Calculated properties

Task: estimate the r2SCAN+rVV10 result for F2 O2 Sn3 in Fdd2.
Answer: cell volume per atom 19.1 Å³ per atom

Task: estimate the PBEsol result for Cr8 Mn1 in I4/mmm.
Answer: cell volume per atom 11.1 Å³ per atom